Simulation summary

crystal, system, functional, mean electron mass [m_e]
H4NF Ih, +1% biaxial strain in the (0001) plane, DFT-PBEsol, 0.55